Simulation summary

PBE0-D3(BJ) run on the gas-phase reaction AgCl(C2Me2) → AgCl + butyne, C2Me2: 2-butyne, butyne: 2-butyne finished: reactant Ag-C distance to the leaving group = 2.257 Å, total WMBO to the leaving ligand = 0.39, q_Bader(leaving ligand) in the reactant = 0.15 e, electronic bond dissociation energy without fragment relaxation = 133 kJ mol⁻¹